DFT results

When NbIr (P4/mmm) (-1.5% uniaxial strain along [100]) is calculated with DFT-HSE06, the DOS within ~0.2 eV of EF is 0.663 states/eV per atom and the Fermi velocity averaged over the Fermi surface is 7.444 10⁵ m/s.

We ran WC on Ni2LaAs2 (I4/mmm, tetragonal) (under biaxial strain of +1.5% in the (001) plane) and found that its DOS within ~0.2 eV of EF is 0.458 states/eV per atom.

We ran DFT-r2SCAN on NiRuW2 (I4/mmm, tetragonal) and found that its DOS within ~0.2 eV of EF is 0.441 states/eV per atom, its Fermi velocity averaged over the Fermi surface is 6.679 10⁵ m/s, its direction-averaged Drude plasma frequency is 6.378 eV, its in-plane Drude plasma frequency is 6.689 eV, its bare c-axis plasma frequency ωp,c is 5.705 eV and its bulk resistivity × MFP, directional mean is 8.959 10⁻¹⁶ Ω m².

We ran DFT (LDA) on Al2NP (P-4m2, tetragonal) (under uniaxial strain of -2.4% in the [100] direction, other dimensions fixed) (remark: doubtful: the average over energy may be far from the value at the Fermi level itself, and can even change the other way) and found that its DOS within ~0.2 eV of EF is 0.126 states/eV per atom.

We ran DFT-PBEsol on Pd2HfMg (Fm-3m, cubic) and found that its DOS within ~0.2 eV of EF is 0.576 states/eV per atom and its Fermi velocity averaged over the Fermi surface is 6.086 10⁵ m/s.

We ran DFT (LDA) on RhNiF6 (R-3, rhombohedral) (under biaxial strain of -2.4% in the (0001) plane) and found that its DOS within ~0.2 eV of EF is 0.890 states/eV per atom, its near-EF spin polarization is -28.91 % and its largest local magnetic moment (spin contribution) is 1.614 Bohr magnetons.

When ordered Ag2PtIn0.5Al0.5 (P-6m2, hexagonal) is calculated with r²SCAN+SOC (remark: doubtful), the DOS within ~0.2 eV of EF is 0.408 states/eV per atom.

We ran PBEsol+SOC on NiFe2Cr (P4/mmm, tetragonal) (pressure: 2.5 GPa) (remark: doubtful) and found that its DOS within ~0.2 eV of EF is 0.583 states/eV per atom, its largest local magnetic moment (spin contribution) is 2.331 Bohr magnetons and its maximum absolute site-resolved orbital moment m_orb is 0.052 Bohr magnetons.

We ran DFT-r2SCAN on CuNi5 (P4/mmm, tetragonal) and found that its DOS within ~0.2 eV of EF is 1.136 states/eV per atom, its near-EF spin polarization is -72.57 % and its largest local magnetic moment (spin contribution) is 0.783 Bohr magnetons.

We ran DFT-PBEsol on Sn2Ir2Mg (P-3m1, trigonal) (under biaxial strain of +1.5% in the (11-20) plane) and found that its DOS within ~0.2 eV of EF is 0.400 states/eV per atom, its strain energy per atom is 5.921 meV per atom and its average in-plane stress (σxx + σyy)/2 (tensile > 0) is 3.340 GPa.

When Pd2YMg (P4/mmm, tetragonal) is calculated with TM, the DOS within ~0.2 eV of EF is 0.417 states/eV per atom and the Fermi velocity averaged over the Fermi surface is 6.500 10⁵ m/s.

We ran DFT-r2SCAN on CuNiBa (P-6m2, hexagonal) (same cell size and shape as BaNiZn) and found that its DOS within ~0.2 eV of EF is 0.643 states/eV per atom, its Fermi velocity averaged over the Fermi surface is 3.881 10⁵ m/s, its largest local magnetic moment (spin contribution) is 0.000 Bohr magnetons, its direction-averaged Drude plasma frequency is 3.538 eV, its in-plane Drude plasma frequency is 3.923 eV and its bare c-axis plasma frequency ωp,c is 2.601 eV.

We ran DFT-PBEsol on SbB4P3As2 (R3m, rhombohedral) (pressure: 6 GPa) and found that its DOS within ~0.2 eV of EF is 0.134 states/eV per atom.

When PdGe (R-3m, rhombohedral) is calculated with r²SCAN+SOC, the DOS within ~0.2 eV of EF is 0.395 states/eV per atom and the Fermi velocity averaged over the Fermi surface is 9.202 10⁵ m/s.

When InScYMg (F-43m, cubic) is calculated with rev-vdW-DF2, the DOS within ~0.2 eV of EF is 0.805 states/eV per atom and the Fermi velocity averaged over the Fermi surface is 2.588 10⁵ m/s.

When AlTi2N MAX phase (under uniaxial strain of +2% in the [1-100] direction, other dimensions fixed) is calculated with HLE17, the DOS within ~0.2 eV of EF is 0.538 states/eV per atom.